First-principles data

1. Cu2La2O5(010) slab (space group Cmcm): r2SCAN+U+rVV10 surface formation energy 0.58 J/m^2
2. Pb5NaCs6Br18(110) slab (space group P-1): r2SCAN+rVV10 surface formation energy 0.27 J/m^2
3. Rh3RuCs2Sb4(010) slab (space group C222): PBEsol surface formation energy 0.28 J/m^2
4. indium antimonate (InSbO4) (space group I4_1md), (100) slab: r2SCAN surface formation energy 1.06 J/m^2
5. CaIr2P2 (space group P3221), (10-12) surface: r2SCAN surface formation energy 1.41 J/m^2
6. MgSrPI(0001) slab (space group P3m1): r2SCAN (remark: may be polar) surface formation energy 0.50 J/m^2
7. InPb5Cs6Br18(012) slab (space group P-1): r2SCAN+rVV10 surface formation energy 0.23 J/m^2
8. Ir8Ta5Ti3Li3Si8(011) slab (space group Amm2): r2SCAN (remark: may be polar) surface formation energy 2.39 J/m^2